First-principles data

Compound, Space group, Method, Result
tetragonal thallium gallium telluride, I4/mcm, DFT (r2SCAN), ρ 6.92 g cm⁻³; ΔE vs. competing phases -68 meV/atom; E_coh 2.82 eV atom⁻¹
Ta8Mn, I4/mmm, DFT (r2SCAN), ρ 16.14 g cm⁻³; ΔE vs. competing phases 63 meV/atom; E_coh 7.35 eV atom⁻¹; density of states at the Fermi energy 0.98 per eV per atom